When monoclinic AsP₂ in No. 12 is calculated with PBE+D3(BJ), the minimum distance from As to any other atom is 2.547 angstrom.